Calculated properties

- GaSn2Sb (space group I-42d), (110) surface, 11.2 Å film: MS-B86bl work function φ 4.1 eV
- LaPd₄In₂, (101)-oriented slab, about 9 Å thick (on the ordered crystal's own axes), with Ga for the outermost In: DFT (PBEsol) work function φ 4.4 eV
- PtB(112̄0) surface (space group #164), 9.2 Å film: HSE06 hybrid DFT work function φ 5.1 eV
- LaPdAgSn2 (space group P4/nmm), (100) surface, 4.6 Å film: r2SCAN meta-GGA work function φ 4.2 eV
- IrNiSe₄ (space group #12), 2D sheet, 1 layer: r2SCAN+D3(BJ) work function φ 5.4 eV
- MgSc2Au2 (space group P4/mbm), (100) surface, 19.1 Å film: HSE06 hybrid DFT work function φ 3.6 eV
- Ti₄IrCu(110) surface (space group #123), 8.5 Å film: DFT (PBEsol) work function φ 4.1 eV
- TaWN(101̄0) surface (space group #157), 4.5 Å film: DFT (PBEsol) work function φ 4.0 eV
- PtAg₃, (112̄0)-oriented slab, about 8 Å thick ({110} on the underlying cubic axes), with Cu for the outermost Ag: HSEsol work function φ 4.5 eV
- Sc3Pt2Ga3, (10-10) film, about 12 Å thick (on the ordered crystal's own axes), with Ir for the outermost Pt: rev-vdW-DF2 work function φ 3.7 eV
- Hf₅MnRh₄(110) surface (space group #123), 9.0 Å film: DFT (PBEsol) work function φ 4.1 eV
- Zr₃Mn₂Zn(110) surface (space group #123), 9.0 Å film: DFT (PBEsol) work function φ 4.2 eV
- Ta3Mo2Fe (space group P4/mmm), (110) surface, 4.5 Å film: r2SCAN meta-GGA (remark: doubtful) work function φ 4.6 eV
- PbSn5Te6 (space group C2/m), (010) surface, 6.7 Å film: DFT (PBEsol) work function φ 4.4 eV
- WGeAs (space group C2/m), (010) surface, 4.9 Å film: r2SCAN+SOC work function φ 4.7 eV
- RhSn4 (space group Ccce), (110) surface, 5.5 Å film: HSE06 hybrid DFT work function φ 4.5 eV
- MgTi₂Nb(110) surface (space group #123), 7.0 Å film: r2SCAN meta-GGA work function φ 4.2 eV
- PbO2 (space group Pnma), (100) surface, 12.2 Å film: MS-B86bl work function φ 6.8 eV
- ordered W₀.₅Mo₀.₅Al(110) surface (space group #99), 11.4 Å film: DFT (PBEsol) work function φ 4.6 eV
- Zr₂ZnIn, (100)-oriented slab, about 11 Å thick ({110} on the underlying tetragonal axes), with Ga for the outermost In: vdW-DF-cx work function φ 3.3 eV
- TiIrP(101̄0) surface (space group #189), 10.7 Å film: vdW-DF2 work function φ 4.3 eV
- Ti₂Co(101) surface (space group #139), 11.3 Å film: DFT (PBEsol) work function φ 3.2 eV
- MoMn₂Ga(110) surface (space group #225), 4.1 Å film: r2SCAN meta-GGA (remark: doubtful) work function φ 4.3 eV
- TiAgIn (space group P63/mmc), (11-20) surface, 4.6 Å film: HSE12s work function φ 4.3 eV